{"formula": "near-interface Si dangling bond (back bonds: 2 N, 1 O) in Si4O5N2 on Si(001)", "case": "1.9 Å into the amorphous Si4O5N2 from interface 1, total charge 0, reaction: Si• + HCl → Si-Cl + H", "xc": "r2SCAN meta-GGA", "remark": "one path at one site in one model; an end point may not be fully relaxed; not checked against measurements", "energy of the initial state relative to the neutral dangling bond alone and HCl in the gas [eV]": -0.27, "energy of the transition state relative to the neutral dangling bond alone and HCl in the gas [eV]": 0.58, "energy of the final state relative to the neutral dangling bond alone and HCl in the gas [eV]": 0.08, "reaction energy from separated reactants to separated products [eV]": 0.14}
{"formula": "a Si dangling bond (backed by two Ge and one O) near the interface of HfO2/SiO2 on Si0.75Ge0.25(001) strained to Si", "case": "0.4 Å into the Si0.75Ge0.25 from interface 4, the lower (001) face of Si0.75Ge0.25 against SiO2, total charge 0, reaction: Si• + HCl → Si-Cl + H", "xc": "HSE06 hybrid DFT", "remark": "one path at one site in one model; the released atom ends up bonded, not free; not checked against measurements", "energy of the initial state relative to the neutral dangling bond alone and HCl in the gas [eV]": -0.27, "energy of the transition state relative to the neutral dangling bond alone and HCl in the gas [eV]": 0.60, "reaction energy from separated reactants to separated products [eV]": 0.20}